Simulation summary

## Cd<sub>2</sub>Th (space group P6/mmm)
r2SCAN results
E<sub>f</sub>: -0.21 eV atom⁻¹

## Hg<sub>3</sub>BeTe<sub>4</sub> (space group I-42m)
HSE06 results
calculated widest band gap in the vicinity of the Fermi level: 0.799 eV
calculated E<sub>gap</sub> (HOMO-LUMO): 0.799 eV

## FrLiHgSe2 (space group I-4m2)
PBEsol results
m<sub>e</sub>*: 0.11 m_0

## Zr4Ti4CuAg3 (space group Cm)
r2SCAN results
DOS within ~0.4 eV of E<sub>F</sub>: 0.760 states/eV per atom
ZrTiAg–ZrTiCu mixing energy (I4mm endmembers as reference): 14.38 meV per atom

## Sn<sub>4</sub>AgSb<sub>5</sub> (space group I4/mmm)
PBEsol results
volume per atom: 27.1 Å³ per atom

## IrSb (11-20) surface (space group P6<sub>3</sub>/mmc), thickness t = 8.0 Å
r2SCAN results
remark: doubtful
DOS within ~0.2 eV of E<sub>F</sub>: 0.528 states/eV per atom

## NiAs-type AlAs (space group P63/mmc), Sn substituting for Al, 1 in 18
optB86b-vdW results
remark: doubtful: it includes the strain energy of another functional's geometry
substitution energy E<sub>sub</sub>: 1.01 eV

## Nb<sub>2</sub>BaO<sub>6</sub> (110) surface (space group C2/m), thickness t = 10.8 Å
MACE-MPA-0 (machine-learned potential) results
specific surface energy: 0.48 J m⁻²